## h-boron nitride
r2SCAN+rVV10 results
remark: doubtful
hole conductivity effective mass (directional harmonic mean): 1.010 m₀